First-principles data

Formula  Space group  System  Functional  Remark  Ionization potential (IP) [eV]
(1 0 0) LaNiSb surface  F-43m, No. 216  terminated by Ni over LaSb, from the bulk band edges  hybrid DFT (HSE06)  -  3.94
(1 0 1) ErPS surface  Pnma, No. 62  terminated by Er over Er and S, from the bulk band edges  DFT (r2SCAN)  4f levels left out  4.20
(1 0 0) Sr₂AlSbO₆ surface  Fm-3m, No. 225  terminated by Sr₂O₂ over AlSbO₄, from the bulk band edges  hybrid DFT (HSE06)  -  4.84
(1 1 -1) LaMoO₄ surface  C2/c, No. 15  terminated by half a plane of O over Mo, O, O, La, O, O, La, O, O, Mo, 2 O and Mo, from the bulk band edges  r²SCAN+U  -  6.02